Calculations on a (110)-oriented slab of Mn2NiPd (roughly 8 angstroms thick, using the ordered phase's crystallographic axes) with DFT-r2SCAN yield a density of states within about 0.2 eV of the Fermi level of 0.539 states/eV per atom, a spin polarisation near the Fermi level of -40.06 % and a largest spin moment on one atom of 3.997 μB.